DFT results

Compound, Symmetry, Theory, Unscreened free-carrier plasma energy ħω_p [eV], Lowest unscreened intraband plasma energy over electric-field directions [eV], Lowest-energy plasmon [eV], Negative of the ratio of the real to the imaginary part of the permittivity at 633 nm, Absorptance averaged over the solar spectrum in the opaque limit [%], Light transmittance τv of a 10 nm layer [%]
Hf₂Al₆Ge, #12, DFT (r2SCAN), 4.62, 3.77, 16.93, 0.08, 34, 13